Q: What does RPBE + defect scattering theory give for Ta_Si in molybdenum disilicide (MoSi2) [I4/mmm, no. 139] (remark: not checked against measurements; only the initial slope, as a whole at.% may add far less; may not be converged with the cell's size)?
A: The Tr(Δρ0)/(3c) (c → 0) is 28.0 μΩ cm per at.%.

Task: estimate the HSE result for an interstitial H atom near the interface of Al0.25Ga0.75N strained in-plane to GaN(0001) (5.0 Å into the Al0.25Ga0.75N from interface 1, the Ga face, (0001), of GaN against Al0.25Ga0.75N, bonded to 1 Ga + 1 N at charge +1, bonded to 1 Al + 2 Ga at charge -1) (remark: one site in one model; shallow levels aren't counted).
Answer: stable charge state at the VBM of GaN 1 e and thermodynamically stable charge state at EF = E_CBM in GaN -1 e

Q: What does HSE06 ΔSCF on r2SCAN+rVV10 geometries give for an O atom (in a molecule with no bond to the surface; bonded to C and Si; one of 3 alike) of intact adsorbed (3-aminopropyl)triethoxysilane on amorphous SiO2 with 4.1 Si-CH3 per nm² (coverage 0.69 per nm²) (remark: not checked against measurements; one small patch, and a learned potential made the glass)?
A: The core-level O 1s binding-energy shift (relative to O bonded to C and Si in gaseous APTES) is -0.31 eV.

Task: estimate the HSE result for interstitial H near the a-Al2O3/a-SiO2 interface (2.5 Å into the amorphous Al2O3 from interface 2, bonded to 1 O at charge +1, bonded to 2 Al at charge -1) (remark: one site in one model).
Answer: net spin polarization N↑ − N↓ in charge state -1 0.00 μB, H–Al bond length, the shortest bond of the H atom, in charge state -1 1.675 Å and intrinsic atomic orbital (IAO) partial charge of H in charge state -1 -0.30 e